Calculated properties

According to LAK on r²SCAN geometries, an O atom (bonded to 1 In and 2 Ga at 1.83 to 2.15 Å) in amorphous oxide with a metal composition of In:Ga:Zn = 2:1:2 (sample 7, generated by quenching, no defect introduced) (remark: such values missed their lab check; a learned potential made the glass) has an oxygen-17 quadrupolar coupling C_Q of 4.55 MHz.
At the HSE06 on r²SCAN geometries level, an O atom (bonded to 3 In and 1 Zn; 3.87 Å from the defect) at an O vacancy holding one H (charge -1; as H on metal; the missing O was bonded to 4 In; nearest metals In at 2.0 Å, In at 2.2 Å, In at 2.3 Å, In at 2.6 Å and Zn at 3.5 Å) in amorphous In-Zn oxide (In:Zn = 2:1) (remark: such values missed their lab check; a learned potential made the glass; it may ionize in a larger cell; metals trap two of the electrons, and in HSE06 such forms are almost never as stable as charge +1; the sign means little, as η is near 1) shows an oxygen-17 quadrupolar coupling C_Q of -3.34 MHz.
According to LAK on r²SCAN geometries, an O atom (neighbours Ga at 1.86 Å (which has 5 O), Ga at 1.92 Å (3 O), In at 2.21 Å (6 O); 2.36 Å from the defect) at an O vacancy with one H 2.9 Å away (charge -1; as H on metal; the missing O was bonded to 1 In and 2 Ga; the metals nearest to the vacant site are Ga at 1.4 Å, Ga at 1.6 Å, In at 2.2 Å, Ga at 2.8 Å and Ga at 3.5 Å) in amorphous oxide with a metal composition of In:Ga:Zn = 2:3:1 (remark: such values missed their lab check; a learned potential made the glass; metals trap two of the electrons, and in HSE06 such forms are almost never as stable as charge +1) has an oxygen-17 quadrupolar coupling C_Q of 6.62 MHz and a quadrupolar asymmetry of 0.29.
According to LAK on r²SCAN geometries, an O atom (bonded to 3 Ga at 1.85 to 1.93 Å) in amorphous Ga-Zn-O with Ga:Zn = 2:1 (sample 4, generated by quenching, no defect introduced) (remark: such values missed their lab check; a learned potential made the glass) has an oxygen-17 quadrupolar coupling C_Q of 4.76 MHz.
At the LAK on r²SCAN geometries level, an O atom (bonded to 4 Zn; 3.72 Å from the defect) at an O vacancy (charge +2; the missing O was bonded to 1 Ga and 3 Zn; nearest metals Zn at 1.8 Å, Zn at 2.1 Å, Zn at 2.3 Å, Ga at 2.5 Å and Zn at 3.2 Å) in amorphous Ga-Zn oxide (Ga:Zn = 1:5) (remark: such values missed their lab check; a learned potential made the glass) shows an oxygen-17 quadrupolar coupling C_Q of 2.12 MHz.
According to LAK on r²SCAN geometries, an O atom (bonded to 1 In and 2 Zn at 1.86 to 2.12 Å) in amorphous oxide with a metal composition of In:Ga:Zn = 5:1:6 (sample 5, generated by quenching, no defect introduced) (remark: such values missed their lab check; a learned potential made the glass) has an oxygen-17 quadrupolar coupling C_Q of 4.49 MHz.
At the r²SCAN level, an O atom (bonded to 3 Ga; 2.62 Å from the defect) at an O vacancy holding one H (charge -1; as H on metal; the missing O was bonded to 1 In, 2 Ga and 1 Zn; nearest metals Ga at 1.7 Å, Zn at 2.1 Å, In at 2.3 Å, Ga at 2.6 Å and Ga at 3.4 Å) in amorphous oxide with a metal composition of In:Ga:Zn = 1:4:1 (remark: such values missed their lab check; a learned potential made the glass; metals trap two of the electrons, and in HSE06 such forms are almost never as stable as charge +1; includes a lasting rearrangement of the glass) shows an oxygen-17 quadrupolar coupling C_Q of 4.79 MHz and a quadrupolar asymmetry of 0.48.
At the HSE06 on r²SCAN geometries level, an O atom (bonded to 2 Ga and 1 Zn; 3.37 Å from the defect) at an O vacancy holding one H (charge -1; as H on metal; the missing O was bonded to 2 Ga and 1 Zn; nearest metals Ga at 1.4 Å, Ga at 2.1 Å, Zn at 2.6 Å, Ga at 2.9 Å and Ga at 3.1 Å) in amorphous oxide with a metal composition of In:Ga:Zn = 1:2:1 (remark: such values missed their lab check; a learned potential made the glass; it may ionize in a larger cell; metals trap two of the electrons, and in HSE06 such forms are almost never as stable as charge +1) shows an oxygen-17 quadrupolar coupling C_Q of 5.75 MHz.
According to r²SCAN, an O atom (bonded to 4 In; 3.51 Å from the defect) at an O vacancy with one H 3.4 Å away (charge -1; as H on metal; the missing O was bonded to 3 In and 1 Zn; the metals nearest to the vacant site are In at 1.7 Å, In at 2.0 Å, In at 2.4 Å, In at 2.5 Å and Zn at 3.7 Å) in amorphous In-Zn-O with In:Zn = 5:1 (remark: such values missed their lab check; a learned potential made the glass; the structure isn't a minimum in HSE06; it may ionize in a larger cell; metals trap two of the electrons, and in HSE06 such forms are almost never as stable as charge +1) has an oxygen-17 quadrupolar coupling C_Q of 2.77 MHz and a quadrupolar asymmetry of 0.69.
According to r²SCAN, an O atom (bonded to 1 In, 1 Ga and 1 Zn; 2.50 Å from the defect) at interstitial H (charge +1; as a hydroxyl; nearest metals Zn at 2.5 Å, Zn at 2.5 Å, Zn at 2.6 Å, Ga at 3.1 Å and In at 3.6 Å) in amorphous oxide with a metal composition of In:Ga:Zn = 1:3:6 (remark: such values missed their lab check; a learned potential made the glass; includes a lasting rearrangement of the glass; the sign means little, as η is near 1) has an oxygen-17 quadrupolar coupling C_Q of 2.70 MHz and a quadrupolar asymmetry of 0.94.
At the LAK on r²SCAN geometries level, an O atom (bonded to 2 In and 1 Ga; 3.85 Å from the defect) at two interstitial H from a split H2 (charge 0; as one H on metal and a hydroxyl; the metals nearest to either H are In at 1.9 Å, In at 2.4 Å, Ga at 2.4 Å, In at 2.5 Å and In at 2.9 Å) in amorphous In-Ga-O with In:Ga = 3:1 (remark: such values missed their lab check; a learned potential made the glass) shows an oxygen-17 quadrupolar coupling C_Q of 3.40 MHz.
At the r²SCAN with semicore states level, an O atom (bonded to 2 Ga and 1 Zn at 1.87 to 2.01 Å) in amorphous Ga-Zn oxide (Ga:Zn = 1:1) (defect-free, quenched sample 8) (remark: such values missed their lab check; a learned potential made the glass) shows an oxygen-17 quadrupolar coupling C_Q of -3.04 MHz.
According to HSE06 on r²SCAN geometries, an O atom (bonded to 4 Zn; 3.94 Å from the defect) at interstitial H (charge +1; as a hydroxyl; nearest metals Zn at 2.4 Å, Zn at 2.4 Å, Zn at 2.5 Å, Zn at 2.6 Å and In at 2.8 Å) in amorphous In-Zn-O with In:Zn = 1:2 (remark: such values missed their lab check; a learned potential made the glass) has an oxygen-17 quadrupolar coupling C_Q of -1.89 MHz.
According to LAK on r²SCAN geometries, an O atom (bonded to 1 In, 1 Ga and 1 Zn at 1.89 to 2.01 Å) in amorphous oxide with a metal composition of In:Ga:Zn = 3:1:1 (sample 5, generated by quenching, no defect introduced) (remark: such values missed their lab check; a learned potential made the glass) has an oxygen-17 quadrupolar coupling C_Q of -4.84 MHz.
According to r²SCAN, an O atom (neighbours Ga at 1.93 Å (which has 4 O), Zn at 1.95 Å (4 O), Zn at 2.00 Å (4 O), Zn at 2.11 Å (5 O); 1.43 Å from the defect) at an O vacancy (charge +2; the missing O was bonded to 1 Ga and 3 Zn; nearest metals Ga at 1.8 Å, Zn at 2.2 Å, Zn at 2.3 Å, Zn at 2.3 Å and Zn at 3.1 Å) in amorphous Ga-Zn-O with Ga:Zn = 1:2 (remark: such values missed their lab check; a learned potential made the glass; the sign means little, as η is near 1) has an oxygen-17 quadrupolar coupling C_Q of 2.16 MHz and a quadrupolar asymmetry of 0.87.
According to HSE06 on r²SCAN geometries, an O atom (bonded to 1 In, 1 Ga and 2 Zn; 3.88 Å from the defect) at interstitial H (charge +1; as a hydroxyl; nearest metals Ga at 2.3 Å, Zn at 2.4 Å, Zn at 2.5 Å, Zn at 2.7 Å and Ga at 2.9 Å) in amorphous oxide with a metal composition of In:Ga:Zn = 1:3:2 (remark: such values missed their lab check; a learned potential made the glass; includes a lasting rearrangement of the glass) has an oxygen-17 quadrupolar coupling C_Q of -2.90 MHz.